DFT results

| formula | functional | remark | result |
|---|---|---|---|
| gas-phase reaction BMe2(O2CH) → BHMe2 + CO2 | CCSD(T)//PBE0-D3(BJ) | not checked against measurements | heat of reaction at 298 K (ΔH, negative if exothermic) 79.3 kJ mol⁻¹ |
| the gas-phase reaction Al(CH3CH(CH2)CH3)F2 → AlF2 + CH3CH(CH2)CH3 | optB88-vdW//PBE0-D3(BJ) | not checked against measurements | ΔH_rxn at 298 K 313.7 kJ mol⁻¹ |
| formation of Al(CH3)2 and H2 from AlH(CH3)2 and a free H atom via gas-phase abstraction | PBE0-D3(BJ)//ωB97X-D3(BJ) | - | heat of reaction ΔH at 298 K -79.0 kJ mol⁻¹ |
| the gas-phase protolysis GeH4 + HCOOH → GeH3OCHO + H2 | r2SCAN-D4//ωB97X-D3(BJ) | - | heat of reaction ΔH at 298 K -27.4 kJ mol⁻¹ |